Calculated properties

## CsTlOs4O12 [I-4m2]
SevenNet-0 (machine-learned potential) results
remark: doubtful
volume: 15.0 Å³ per atom

## rhombohedral Ca4Ag2PbBi [R-3m]
PBE results
density of states within about 0.2 eV of the Fermi level: 0.286 states/eV per atom

## hexagonal ZnTiSn [P6_3/mmc]
PET-OMat-S (machine-learned potential) results
lowest optical phonon at the zone centre (negative if imaginary): 58.15 cm⁻¹

## trigonal PbSi4C4Sn [P3m1], +2.4% biaxial strain in the (0001) plane, other dimensions held
rSCAN results
density of states within about 0.2 eV of the Fermi level: 0.164 states/eV per atom

## orthorhombic Cr3GaB4 [Pmmm], +3.6% biaxial strain in the (001) plane, other dimensions held
PBE+rVV10L results
density of states within about 0.2 eV of the Fermi level: 0.623 states/eV per atom
energy relative to the unstrained cell: 39.65 meV/atom
mean in-plane stress, positive in tension: 18.72 GPa

## orthorhombic ordered Sn2.5Ge0.5Pb2 [Imm2]
r2SCAN results
theoretical band gap: 0.00 eV

## cubic Li4ZnCd3As4 [P-43m]
WC results
volume: 19.4 Å³ per atom

## SnPtSe4, atomically thin sheet
PBEsol results
mean in-plane Young's modulus of the sheet: 66.96 N/m